Calculated properties

Formula & Symmetry & System & Method & Remark & ΔE$_f$ [eV] \\
\hline
skippenite (Bi$_2$TeSe$_2$) & R$\bar{3}$m & neutral Se vacancy (V$_{Se}$), Se-rich limit & r²SCAN+rVV10 & - & 1.90 \\
zinc-blende indium monoantimonide & - & neutral In vacancy (V$_{In}$), In-rich limit & r²SCAN+rVV10 & - & 2.38 \\
fergusonite LuNbO4 & C2/c & neutral Lu vacancy, Lu-rich & r2SCAN meta-GGA & - & 14.92 \\
orthorhombic silver indium disulfide & - & neutral Ag vacancy (V$_{Ag}$), Ag-rich limit & r2SCAN meta-GGA & - & 1.20 \\
Ba2Zn2As2O & P63/mmc & neutral O vacancy, O-rich & r2SCAN meta-GGA & - & 4.30 \\
MnNb$_3$Se$_6$ & P6$_3$22 & neutral Mn vacancy (V$_{Mn}$), Mn-rich limit & r2SCAN meta-GGA & - & 1.34 \\
CrB-type NbB & Cmcm & neutral B vacancy, B-rich & r2SCAN meta-GGA & - & 3.10 \\
Ti2AlC MAX phase & P63/mmc & neutral Al vacancy, Al-rich & r2SCAN meta-GGA & - & 3.04 \\
Pt$_5$InSi & P4/mmm & neutral Pt vacancy (V$_{Pt}$), Wyckoff position 1a at (0, 0, 0), Pt-rich limit & r2SCAN meta-GGA & - & 0.59 \\
CuAl2Si2O7F2 & Pnma & neutral O vacancy, site 8d at 0.24 0.65 0.47, O-rich & r2SCAN meta-GGA & - & 5.75 \\
C40 CrSi2 & P6222 & neutral Si vacancy, Si-rich & r2SCAN meta-GGA & - & 1.29 \\
2H-tungsten(IV) sulfide & - & neutral S vacancy (V$_{S}$), S-rich limit & r²SCAN+rVV10 & - & 3.25 \\
Ta$_3$S$_5$ & P1 & neutral S vacancy (V$_{S}$), Wyckoff position 1a at (0.9, 0.55, 0.3), S-rich limit & r2SCAN meta-GGA & - & 3.28 \\
VPd$_6$Cu & P4/mmm & neutral Cu vacancy (Vac$_{Cu}$), Cu-rich limit & r2SCAN meta-GGA & - & 1.37 \\
rhodium orthophosphate (RhPO$_4$) & Imma & neutral O vacancy (V$_{O}$), Wyckoff 16j, x = 0.22, y = 0.14, z = 0.56, oxygen-rich growth & r2SCAN meta-GGA & - & 3.93 \\
LaPtIn & P$\bar{6}$2m & neutral Pt vacancy (V$_{Pt}$), Wyckoff position 1a at (0, 0, 0), Pt-rich limit & r2SCAN meta-GGA & - & 2.46 \\
CuHg$_2$AlS$_4$ & I$\bar{4}$ & neutral S vacancy (V$_{S}$), S-rich limit & r2SCAN meta-GGA & - & 2.08 \\
cubic perovskite SrNbO3 & Pm-3m & neutral O vacancy, O-rich & r2SCAN meta-GGA & - & 6.42 \\
Sc2O2(SeO3) & P21/c & neutral O vacancy, site 4e at 0.45 0.65 0.1, O-rich & r2SCAN meta-GGA & - & 3.00 \\
AgMg$_2$AlTe$_4$ & I$\bar{4}$2m & neutral Te vacancy (V$_{Te}$), Te-rich limit & r²SCAN+rVV10 & - & 3.09 \\
Ti2GeSi & Amm2 & neutral Ti vacancy, site 2b at 0.5 0 0.29, Ti-rich & r2SCAN meta-GGA & - & 2.45 \\
3R-niobium(IV) sulfide & R3m & neutral Nb vacancy (V$_{Nb}$), Nb-rich limit & r²SCAN+rVV10 & - & 6.01 \\
Al$_2$SiO$_5$ & Pnnm & neutral O vacancy (V$_{O}$), 4g site at (0.1, 0.6, 0), under O-rich conditions & r2SCAN meta-GGA & - & 6.14 \\
V$_4$Al$_{23}$ & P6$_3$/mmc & neutral Al vacancy (Vac$_{Al}$), 12k site at (0.21, 0.42, 0.53), Al-rich conditions & r2SCAN meta-GGA & - & 0.68 \\
C2A (Ca$_2$Al$_2$O$_5$) & Ima2 & neutral Ca vacancy (V$_{Ca}$), Ca-rich limit & r2SCAN meta-GGA & - & 8.65 \\
BaAg & Pnma & neutral Ag vacancy (V$_{Ag}$), Ag-rich limit & r2SCAN meta-GGA & - & 0.74 \\
A15 triniobium germanide & - & neutral Ge vacancy (V$_{Ge}$), Ge-rich limit & r2SCAN meta-GGA & ends as Nb on Ge's site beside a vacancy of Nb & 2.91 \\
BaBi$_2$O$_4$ & C2/m & neutral Bi vacancy (V$_{Bi}$), Bi-rich chemical potentials, position 4i, (x, y, z) = (0.43, 0, 0.74) & r²SCAN+rVV10 & - & 5.05 \\
FeSi-type RuSi & P213 & neutral Si vacancy, Si-rich & r2SCAN meta-GGA & - & 2.96 \\
HgCdO2 & C2/m & neutral Hg vacancy, Hg-rich & r2SCAN meta-GGA & - & 2.68 \\
Sr2InTaO6 & P21/c & neutral O vacancy, site 4e at 0.19 0.02 0.26, O-rich & r2SCAN meta-GGA & - & 5.30 \\
delafossite copper scandium oxide & R$\bar{3}$m & neutral Cu vacancy (V$_{Cu}$), Cu-rich limit & r2SCAN meta-GGA & - & 1.23 \\